## pristine Rh(111), C atom (bonded to H and 2 C, and to Rh of the surface; one of 2 alike) of intact adsorbed MgCp2, surface coverage 1.01 nm⁻²
PBEsol ΔSCF on r²SCAN+rVV10 geometries results
remark: not checked against measurements; partly dissociated, with a bond stretched by over 18%; at best metastable, as a reacted form is lower
core-level C 1s binding-energy shift (relative to C bonded to H, 2 C and Mg in gaseous MgCp2, after adding the adsorbate-free surface's work function): -0.74 eV

## dried amorphous SiO<sub>2</sub> substrate with exposed, strained silicon sites and 1.4 × 10¹⁴ free OH groups per cm², C atom (in C4F6; bonded to 2 C and F) of reacted hexafluorobutadiene (inserted into a surface Si-O bond), surface coverage 0.69 nm⁻²
r²SCAN ΔSCF on r²SCAN+rVV10 geometries results
remark: not checked against measurements; one small patch, and a learned potential made the glass; the surface is metastable, as it has a lower form; other products may be lower
core-level C 1s binding-energy shift (relative to C bonded to 2 C and F in gaseous C4F6): -0.81 eV
initial-state part of the C 1s shift (relative to C bonded to 2 C and F in gaseous C4F6): -0.03 eV
final-state (screening) part of the C 1s shift (relative to C bonded to 2 C and F in gaseous C4F6): -0.78 eV

## wurtzite AlN [P63mc], C on N's site next to a vacancy of N, charge +2, atom: C with 4 Al at 1.85 to 1.94 Å, part of the defect
PBEsol ΔSCF on r²SCAN geometries results
remark: such values missed their lab check
C 1s core-level shift with respect to C_N in the -1 charge state: 1.89 eV

## amorphous Si<sub>3</sub>N<sub>4</sub> surface with 4.3 NH<sub>2</sub> and 4.3 NH groups per nm², C atom (in C7H6O; bonded to 3 C) of reacted benzaldehyde (inserted into a surface Si-N bond), surface coverage 0.86 nm⁻²
HSE06 ΔSCF on r²SCAN+rVV10 geometries results
remark: not checked against measurements; one small patch, and a learned potential made the glass; the surface is metastable, as it has a lower form; other products may be lower
core-level C 1s binding-energy shift (relative to C bonded to 3 C in gaseous benzaldehyde): -1.21 eV

## clean RuAl(110), C atom (in C4F3; bonded to C, and to 2 Ru and Al of the surface) of reacted hexafluorobutadiene (split into 3 × F (on Al and Ru) and C4F3 (on Al and Ru)), surface coverage 1.00 nm⁻²
PBEsol ΔSCF on r²SCAN+rVV10 geometries results
remark: not checked against measurements; other products may be lower
chemical shift of the carbon 1s binding energy relative to C with 2 F and one C as neighbours in C<sub>4</sub>F<sub>6</sub> vapour after adding the work function of the surface without adsorbate: -7.62 eV

## 4H-SiC substrate with its polar faces covered by nitrided SiO<sub>2</sub>, C atom (bonded to 1 H at 1.10 Å and 3 Si at 1.92 to 1.96 Å; bonded to the added H; 3.9 Å into the 4H-SiC from the interface at the Si face (0001) of 4H-SiC) at interstitial H (charge +1; 4.5 Å into the 4H-SiC from the interface at the Si face (0001) of 4H-SiC) in a stack
HSE06 ΔSCF results
remark: atoms' shifts narrowly missed their lab check; one small model of the interface
C 1s binding energy shift with respect to the same atom without the defect: 1.78 eV

## surface-hydroxylated m-HfO<sub>2</sub>(-111) (2.3 OH_t and 2.3 OH_br per nm²), C atom (bonded to 3 H and N; one of 2 alike) of intact adsorbed SiMe3(NMe2), surface coverage 0.76 nm⁻²
PBEsol ΔSCF on r²SCAN+rVV10 geometries results
remark: not checked against measurements
binding-energy offset of the C 1s XPS peak from that of C bonded to 3 H and one N in gas-phase N-(trimethylsilyl)dimethylamine: -0.73 eV

## bare Ir(111), C atom (bonded to 3 H and N; one of 8 alike) of intact adsorbed Sn(NMe2)4, coverage 0.98 per nm²
RPBE ΔSCF on r²SCAN+rVV10 geometries results
remark: not checked against measurements; partly dissociated, with a bond stretched by over 18%; at best metastable, as a reacted form is lower; a charge-transfer final state, so the main line may lie higher
C 1s core-level shift (CLS) from C bonded to 3 H and one N in the isolated Sn(NMe2)4 molecule, aligned to the vacuum level by adding the adsorbate-free slab's work function: -0.48 eV

## pristine W(110), C atom (in C8H23N4Zr; bonded to H and N, and to 3 W of the surface) of reacted Zr(NMe2)4 (split into C8H23N4Zr (on W) and H (on W)), surface coverage 0.88 nm⁻²
PBEsol ΔSCF on r²SCAN+rVV10 geometries results
remark: not checked against measurements; other products may be lower
ΔBE(C 1s) vs. C bonded to 3 H and N in Zr(NMe2)4(g), after adding the work function Φ of the adsorbate-free surface: -1.36 eV

## pristine Mo(110), C atom (bonded to 3 H and N; one of 9 alike) of intact adsorbed Ta(NMe2)5, surface coverage 0.89 nm⁻²
RPBE ΔSCF on r²SCAN+rVV10 geometries results
remark: not checked against measurements; partly dissociated, with a bond stretched by over 18%; at best metastable, as a reacted form is lower
ΔE<sub>B</sub>(C 1s) relative to C bound to 3 H and N in PDMAT vapor, vacuum-referenced by adding the adsorbate-free surface's work function: -0.63 eV

## bare Ru(0001), C atom (bonded to 3 H and Si; C-Si 1.89 Å) of intact adsorbed SiHMe3, coverage 0.99 per nm²
RPBE ΔSCF on r²SCAN+rVV10 geometries results
remark: not checked against measurements; at best metastable, as a reacted form is lower
core-level C 1s binding-energy shift (relative to C bonded to 3 H and Si in gaseous SiHMe3, after adding the adsorbate-free surface's work function): -1.52 eV

## amorphous Al2O3 with 7.2 OH per nm², C atom (bonded to 3 H and C; C-C 1.48 Å) of intact adsorbed acetone, coverage 0.90 per nm²
PBEsol ΔSCF on r²SCAN+rVV10 geometries results
remark: not checked against measurements; one small patch, and a learned potential made the glass; the surface is metastable, as it has a lower form
core-level C 1s binding-energy shift (relative to C bonded to 3 H and C in gaseous acetone): -0.51 eV

## amorphous InGaZnO4 with 6.9 OH per nm², C atom (in C3H9Si; bonded to 3 H and Si; one of 3 alike) of the adsorbed product of the step O-H* + SiMe3(NMe2) → O-SiMe3* + HNMe2, coverage 0.86 per nm²
PBEsol ΔSCF on r²SCAN+rVV10 geometries results
remark: not checked against measurements; one small patch, and a learned potential made the glass; the surface is metastable, as it has a lower form; the product may have lower forms
binding-energy offset of the C 1s XPS peak from that of C bonded to 3 H and one Si in gas-phase N-(trimethylsilyl)dimethylamine: -0.98 eV

## pristine Co(0001), C atom (bonded to F and 2 C, and to 2 Co of the surface) of intact adsorbed hexafluorobutadiene, surface coverage 1.19 nm⁻²
RPBE ΔSCF on r²SCAN+rVV10 geometries results
remark: not checked against measurements
core-level C 1s binding-energy shift (relative to C bonded to 2 C and F in gaseous C4F6, after adding the adsorbate-free surface's work function): -2.67 eV

## silicon (100) surface (2×1) whose dimers each carry one hydrogen atom and one NH<sub>2</sub> group, with all the groups on the same side of the row, C atom (in C5H8O2; bonded to H and 2 C) of reacted acetylacetone (enol) (inserted into a surface Si-Si bond), surface coverage 0.85 nm⁻²
PBEsol ΔSCF on r²SCAN+rVV10 geometries results
remark: not checked against measurements; other products may be lower
BE(C 1s) − BE(C 1s of C bonded to H and 2 C in Hacac gas): -1.96 eV

## dimerized (100) surface of Si<sub>0.5</sub>Ge<sub>0.5</sub> with (2×1) periodicity and one hydrogen atom adsorbed on each dimer atom, C atom (in C2H5O2; bonded to H, 2 O and C) of reacted acetic acid (turned into C2H5O2 (with H from the slab, on Si)), surface coverage 0.82 nm⁻²
PBEsol ΔSCF on r²SCAN+rVV10 geometries results
remark: not checked against measurements; one random arrangement of the alloy; other products may be lower
C 1s core-electron binding energy shift (ΔCEBE) relative to C bound to 2 O and C in an isolated AcOH molecule: -2.67 eV